First-principles data

Al2SSe2 (P-3m1) by RPA@r2SCAN -> formation energy from the elements -1.1 eV/atom
Hf3Zr2Se7Te3 (P3m1) by r2SCAN+D3(BJ) -> formation energy from the elements -1.4 eV/atom
Ni2GeSi (P21) by HSE06 (remark: doubtful: it includes the strain energy of another functional's geometry) -> formation energy from the elements -0.3 eV/atom
Sc-Ta-Bi compound ScTaBi (I4/mmm) by PET-OMAD-S (machine-learned potential) -> formation energy from the elements -0.3 eV/atom